Q: What does hybrid DFT (HSE06) give for HfZrTi2O8 (P2)?
A: The calculated maximum bandgap in the neighbourhood of the Fermi energy is 4.247 eV and the calculated electronic gap between occupied and empty levels is 4.247 eV.

Q: What does PBE+D3(BJ) give for ScNbN2Br2 (Pmm2, No. 25)?
A: The formation energy from the elements is -1.49 eV/atom.

Task: estimate the vdW-DF-cx result for carbon incorporated on the germanium sublattice (site 1 of 4) in SnSi3Ge4 (P1, No. 1) (1-in-16 replacement) (remark: doubtful: it includes the strain energy of another functional's geometry).
Answer: energy of substitution 1.86 eV

Task: estimate the PBE+D3(BJ) result for a sheet of ZnCd3Se4 (I-42m, No. 121) (thickness of 3 layers).
Answer: valence band maximum below the vacuum level 5.80 eV

Q: What does DFT (LDA) give for lithium incorporated on the magnesium sublattice in MgSc4CdAl2 (R-3m, No. 166) (1-in-4 replacement)?
A: The energy of substitution is 0.21 eV.

Task: estimate the DFT-PBE result for Al4As3Sb (R3m, No. 160).
Answer: bulk elastic modulus 61 GPa

Task: estimate the vdW-DF-cx result for a sheet of PbBrI (R3m, No. 160) (thickness of 2 layers) (remark: doubtful).
Answer: valence band maximum below the vacuum level 6.88 eV

Q: What does HSE06@PBE give for MgHgI4 (P2_1/m, No. 11)?
A: The calculated maximum bandgap in the neighbourhood of the Fermi energy is 2.517 eV and the calculated electronic gap between occupied and empty levels is 2.517 eV.

Q: What does DFT-PBEsol give for MgHgZn3S5 (R3m, No. 160)?
A: The directional harmonic mean hole mass ⟨1/m_h*⟩⁻¹ is 0.452 m0.

Task: estimate the WC result for Pt3Pd2 (C2/m, No. 12).
Answer: N(E) within ~0.2 eV of E_F 1.783 states/eV per atom

Q: What does DFT-PBE give for niobium incorporated on the titanium sublattice in cubic strontium titanium oxide (Pm-3m, No. 221) (1-in-8 replacement) (remark: doubtful)?
A: The cell spin magnetic moment is 0.013 μ_B and the maximum local spin moment is 0.002 μ_B.

Q: What does DFT-PBEsol give for the (010) surface of AlBNP (Cm) (6.1 Å film)?
A: The calculated smallest valence-to-conduction band gap at the same k-point is 1.228 eV.

Q: What does DFT-PBE give for the (111) face of manganese metal (Mn) (Fm-3m, No. 225) (18.2-Å-thick slab) (remark: doubtful)?
A: The average nearest-neighbor distance is 2.425 Å, the extent of the slab's atomic coordinates along the surface normal is 16.03 Å and the shortest interatomic contact is 2.379 Å.

Q: What does r²SCAN+SOC give for the (100) face of Y2Sc2InN5 (C2/m, No. 12) (4.8-Å-thick slab) (remark: doubtful: it includes the strain energy of another functional's geometry)?
A: The surface energy γ is 2.96 J/m2.

Q: What does DFT-PBE give for the (110) face of chalcopyrite beryllium silicon nitride (10.1-Å-thick slab)?
A: The calculated band-gap energy is 2.40 eV.

Q: What does PW91 give for the (010) face of TiVO4 (Cmmm, No. 65) (13.2-Å-thick slab)?
A: The calculated band-gap energy is 0.00 eV.

Q: What does DFT (r2SCAN) give for the (110) face of NaBi (P4/mmm, No. 123) (14.4-Å-thick slab)?
A: The work function Φ is 3.07 eV.

Q: What does DFT (r2SCAN) give for a neutral zirconium-site vacancy in Zr6AlSn (Pm-3, No. 200) (32-atom simulation cell)?
A: The average outward displacement of the defect's nearest neighbors is -0.006 Å and the displacement d_max of the most displaced host atom is 0.252 Å.

Task: estimate the PBE+D3(BJ) result for a sheet of MoSSe (P-3m1, No. 164) (thickness of 4 layers).
Answer: cleavage energy E_cl 0.59 J/m2

Q: What does DFT-PBEsol give for a sheet of orthorhombic germanium monoselenide (1L) (remark: doubtful: it includes the strain energy of another functional's geometry)?
A: The formation energy from the elements is -0.16 eV/atom.

Q: What does DFT-PBE give for a neutral nickel-site vacancy (6-fold site) in polydymite (trinickel tetrasulfide) (28-atom simulation cell)?
A: The N(E) within ~0.4 eV of E_F is 0.587 states/eV per atom.

Q: What does DFT-PBEsol give for a neutral lithium-site vacancy (site 2 of 2) in Li2TaNbO6 (R3, No. 146) (40-atom simulation cell)?
A: The cell spin magnetic moment is 1 μ_B and the maximum local spin moment is 0.116 μ_B.

Task: estimate the PET-OMat-S+D3(BJ) (machine-learned potential) result for a sheet of Janus SnSSe (P3m1) (3 layers).
Answer: cleavage energy E_cl 0.36 J/m2

Task: estimate the DFT-PBE result for barium incorporated on the rubidium sublattice (site 1 of 2) in Rb2CaSnCl6 (R3, No. 146) (1-in-6 replacement).
Answer: cell spin magnetic moment 1 μ_B and maximum local spin moment 0.356 μ_B